At the SOGGA level, the Vac$_{V}^{×}$ defect in Cl4 F1 K2 V1 [P4/mmm] (simulation box of 32 atoms) shows an electronic DOS in a window of about ±0.4 eV centered on the Fermi energy of 0.460 states/eV per atom, a spin polarization around the Fermi energy of 65.31 %, a net spin magnetization integrated over the cell of 3.022 μB and a largest atomic spin magnetic moment of 1.033 μB.

According to PBEsol, the (110) surface of Bi1 Br1 O2 Sr1 [P2$_{1}$/m] (slab thickness = 10.8 Å) has an electron affinity (EA) of 2.78 eV.

According to HSE06, CuSiF$_{6}$ (copper(II) hexafluorosilicate) [P$\bar{1}$] has an atomic volume of 11.6 Å3/atom.

According to HSE06, Mg5 S4 Se1 [I4/mmm] has a cell parameter a of 3.716 Å, a cell length c of 26.23 Å, a mass per unit volume of 3.014 g cm⁻³, a nearest-neighbor distance averaged over all atoms of 2.581 Å and a separation of the closest pair of atoms of 2.557 Å.

At the BLYP level, the V$_{Cu}^{×}$ defect (site 2 of 3) in Au1 Cu5 Zn2 [Pbam] (32-atom cell, μ$_{i}$ = μ$_{i}$(pure element)) (remark: doubtful: it includes the strain energy of another functional's geometry) shows a ΔE$_{f}$ of 0.37 eV.

At the BEEF-vdW level, the Ge$_{Al}$ defect (next to 8 Al and 4 Ti) in Ag1 Al5 Ti2 [P4/mmm] (1 in every 20 substituted) shows an electronic DOS in a window of about ±0.4 eV centered on the Fermi energy of 0.462 states/eV per atom.

According to MS-B86bl, a (101) thin film of O1 Sc2 (thickness ≈ 12 Å) has an electronic DOS in a window of about ±0.2 eV centered on the Fermi energy of 0.789 states/eV per atom.

According to optB88-vdW, a neutral Nb vacancy (site 1 of 2) in Ti4TaNb3C8 [C2/m] (48-atom cell) has an electronic DOS in a window of about ±0.4 eV centered on the Fermi energy of 0.256 states/eV per atom.

At the LDA level, a freestanding sheet of P (phosphorus) [P$\bar{3}$m1] (number of layers: 1) shows a calculated electronic band gap of 1.86 eV. In experiments on P (black phosphorus (phosphorene), Cmce), the band gap is 2.0 eV (monolayer, direct, approximate).

According to HSE06, a (010) thin film of Au1 Se3 Sr1 Y1 (with a thickness of about 8 Å, orientation given in the ordered crystal's own axes) has a calculated minimum direct band gap of 2.721 eV.

At the r2SCAN+D3(BJ)-ATM level, the (100) surface of Sr3Al2SnGe [Imm2] (4.3 Å film) shows an E$_{vac}$ − E$_{F}$ of 2.86 eV.

According to PBEsol, the V$_{Cu}^{×}$ defect in Cu4 Nb1 Pt1 [F$\bar{4}$3m] (simulation box of 24 atoms) (remark: doubtful: the average over energy may be far from the value at the Fermi level itself, and can even change the other way) has an electronic DOS in a window of about ±0.4 eV centered on the Fermi energy of 0.465 states/eV per atom.

According to rev-vdW-DF2+SOC, the (110) surface of IrNi3 [P4/mmm] (11.0 Å film) has an E$_{vac}$ − E$_{F}$ of 5.37 eV.

At the LDA level, the I$_{Te}$ defect (next to 1 Hg, 1 Mg and 2 Zn) in Hg1 Mg2 Te4 Zn1 [Pm] (1 in every 16 substituted) (remark: doubtful: it includes the strain energy of another functional's geometry) shows a substitutional energy of 0.34 eV.

At the PBEsol level, C1 Ge2 Mo2 Y2 [C2/m] shows an elastic-constant Debye temperature T$_{D}$ of 404.2 K.

At the HSEsol level, Cs1 N9 Sr1 [C2/c] shows a calculated width of the largest electronic gap close to E$_{F}$ of 5.037 eV and a calculated energy gap between occupied and unoccupied states of 5.037 eV.

At the r2SCAN+rVV10+SOC level, shandite-type Pd$_{3}$Tl$_{2}$S$_{2}$ shows an electronic DOS in a window of about ±0.4 eV centered on the Fermi energy of 0.485 states/eV per atom.

At the HSE06 level, As1 In4 P2 Sb1 [Cm] shows a calculated width of the largest electronic gap close to E$_{F}$ of 0.398 eV and a calculated energy gap between occupied and unoccupied states of 0.398 eV.

At the r2SCAN level, the Se$_{As}$ defect in Al2 As1 In2 P3 [Cm] (1 in every 4 substituted) shows a calculated width of the largest electronic gap close to E$_{F}$ of 1.583 eV and a calculated energy gap between occupied and unoccupied states of 0.000 eV.

According to r2SCAN+SOC, the (110) surface of ScZrZn2 [P4/mmm] (11.5 Å film) has an electronic DOS in a window of about ±0.2 eV centered on the Fermi energy of 0.759 states/eV per atom.

At the r2SCAN level, Al2 C1 Ta3 [P4$_{1}$32] shows a cell parameter a of 7.059 Å, a mass per unit volume of 11.50 g cm⁻³, a nearest-neighbor distance averaged over all atoms of 2.342 Å and a separation of the closest pair of atoms of 2.208 Å.

According to optB88-vdW, a (001) thin film of As2 Mg1 (ca. 8 Å thick, outermost arsenic exchanged for antimony) has an E$_{vac}$ − E$_{VBM}$ of 4.42 eV.

At the WC level, the (11$\bar{2}$0) surface of Ba1 Cu1 Ga1 Pd1 [R3m] (slab thickness = 6.6 Å) shows a calculated electronic band gap of 0.00 eV.

At the PBEsol+D3 level, Mg8O2AsS5 [Cm] (far pair) (remark: doubtful: it includes the strain energy of another functional's geometry) shows a pair association energy (negative favors association) of 0.092 eV.

According to PBEsol, the (11$\bar{2}$0) surface of Zr$_{2}$C (dizirconium carbide) [R$\bar{3}$m] (slab thickness = 5.0 Å) has an E$_{vac}$ − E$_{F}$ of 3.20 eV.

According to HSE06, the (11$\bar{2}$0) surface of Ir1 K1 S2 [R3m] (slab thickness = 5.5 Å) (remark: doubtful: the run may have ended in a false, metastable or unconverged electronic or spin state) has an E$_{vac}$ − E$_{F}$ of 3.69 eV.

According to r2SCAN+SOC, the Ga$_{Al}$ defect in Al2 Hf2 Pt1 [P4/mbm] (1 in every 16 substituted) has an electronic DOS in a window of about ±0.4 eV centered on the Fermi energy of 0.351 states/eV per atom.

According to PET-OMat-S (machine-learned potential), Bi1 Cu4 In4 Sb3 [P$\bar{4}$3m] has an E$_{form}$ of 0.04 eV atom⁻¹.

According to rVV10, a neutral S vacancy (site 5 of 6) in TiMo3S6Te2 [P1] (24-atom cell, from the pure elements) (remark: doubtful: it relaxed to a cell whose proportions differ from the given one's by over 8%) has a ΔE$_{f}$ of 3.37 eV.

According to PBEsol, Ti3Cu2 [I4/mmm] has an atomic volume of 14.4 Å3/atom.

According to r2SCAN+rVV10, Ge substituting for C in rhombohedral graphite (C) [R-3m] (1 in 50) has a substitutional energy of 5.56 eV.

According to r2SCAN, a sheet of YI3 has a calculated width of the largest electronic gap close to E$_{F}$ of 3.493 eV and a calculated energy gap between occupied and unoccupied states of 3.493 eV.